Computed values

Cu3SrGe4O12 (Im-3), (001) biaxial strain, ε = +2% by GGA-PBEsol => volume 10.0 A^3/atom
Ta2N2SO (P-1) by GGA-PBEsol => cell length a 5.126 Å, b-axis length 5.309 Å, length of lattice vector c 5.415 Å, volumetric mass density 10.07 g/cm³, ⟨dNN⟩ 2.093 Å